Within r²SCAN, SrInClBr₂ (P2₁/m, #11) is found to have a volume of 34.5 Å3/atom.
Within r²SCAN, Nb₆Pt₃Cu₂Ni (C2/m, #12) is found to have a volume of 15.4 Å3/atom.
Within AFQMC, SrAg₂Se₂ (P3̄m1, #164) is found to have a cohesion energy of 3.502 eV/atom.
Within PBE0, Ga₄N₂PAs (I4̄, #82) is found to have a calculated VBM–CBM gap of 2.56 eV.
RbLiZnF₆ (P312, #149) (-1.5% [0001] uniaxial strain) was studied in r²SCAN, where its wavenumber of the lowest-lying optical phonon at the Brillouin zone centre (negative if imaginary) equals 61.65 1/cm.
Within HISS, La₂O₃ (R3̄c, #167) (remark: doubtful: it includes the strain energy of another functional's geometry) is found to have a structural energy difference relative to the P3̄m1 form of 46.40 meV per atom.
Rb2AcLaSe4 (P2/m) was studied in r²SCAN, where its ⟨dNN⟩ (Rb site, 6-fold coordination) equals 3.514 angstrom.
Within PBEsol, MgPb₂SnTe₄ (C2/m, #12) (under 3 GPa pressure) is found to have a calculated VBM–CBM gap of 0.19 eV.
Within PBEsol, In₂Al₅As₅P₂ (R3m, #160) is found to have an electron band mass of 0.34 m₀.
AlB2 (P6/mmm) (+1% uniaxial strain along [0001]) was studied in MACE-MPA-0 (machine-learned potential), where its volume equals 8.4 Å3/atom.
Within PBEsol, K₂MgTe₂ (Ibam, #72) (remark: without LO-TO splitting) is found to have a highest optical phonon frequency at Γ of 289 1/cm.
RbCeS2 (R-3m) was studied in r²SCAN (remark: without LO-TO splitting), where its highest optical phonon frequency at Γ equals 246 1/cm.
Within HSE06, CuCrO₂ (Cmcm, #63) (+1.5% [100] uniaxial strain) is found to have a calculated VBM–CBM gap of 3.25 eV. Experiment gives unstrained CuCrO2 (R-3m) a band gap of 3.2 eV.
Within WC, YPdGa₂ (R3̄m, #166) is found to have a formation energy of -0.75 eV/atom.
Cu₃AsSeS₃ (R3m, #160) was studied in r²SCAN, where its calculated VBM–CBM gap equals 0.00 eV.
Within PET-MAD-S 1.6 (machine-learned potential), Cd₂Hg₄STe₅ (P3m1, #156) is found to have a formation energy of -0.33 eV/atom.
Sc₃Ir₂Cu (Cmmm, #65) was studied in r²SCAN, where its λ equals 0.299 and its electronic mean free path at room temperature equals 10.49 nm.
Sc3HfCu2 (P4/mmm) was studied in LDA, where its volume equals 17.6 Å3/atom.
BaPdO3 (R-3) was studied in HSE06, where its calculated lowest direct band-gap energy E_dir equals 2.433 eV and its hole eff. mass (directional harmonic avg.) equals 2.857 m₀.
BaMg₂O₃ (Immm, #71) was studied in HSE06, where its calculated VBM–CBM gap equals 4.73 eV.
AuCuIn₂Se₄ (I4̄, #82) was studied in r2SCAN+D3(BJ), where its calculated VBM–CBM gap equals 0.00 eV.
YZrB₄ (P6/mmm, #191) was studied in r²SCAN, where its DOS near EF (about ±0.2 eV) equals 0.223 states/eV per atom, its Hill-averaged shear modulus GH equals 199.6 GPa, its VRH Young's modulus equals 450.3 GPa, its stiffness matrix element C11 equals 480.8 GPa, its stiffness matrix element C12 equals 43.15 GPa and its stiffness matrix element C13 equals 94.45 GPa.
ScLaPt₂Al₂ (P3̄m1, #164) was studied in rev-vdW-DF2 (remark: without LO-TO splitting), where its highest optical phonon frequency at Γ equals 325 1/cm.
Ba₃Sn₂PbO₉ (P3̄m1, #164) was studied in PBEsol, where its DOS near EF (about ±0.4 eV) equals 0.321 states/eV per atom, its Hill-averaged shear modulus GH equals 84.93 GPa, its VRH Young's modulus equals 211.3 GPa, its stiffness matrix element C11 equals 249.0 GPa, its stiffness matrix element C12 equals 79.71 GPa and its stiffness matrix element C13 equals 84.19 GPa.